We ran HISS on Ir on Hf's site in monoclinic HfO2 (P21/c) (net spin 1 μB at charge -2 and 0 μB at charge -3) (remark: one charge is never the lowest (negative U); the host also self-traps holes; such values missed their lab check) and found that its vertical luminescence energy for valence-band hole capture, initial defect charge -3 is 3.94 eV and its optical ionization energy (vertical) for hole detrapping from charge -2 is 6.14 eV.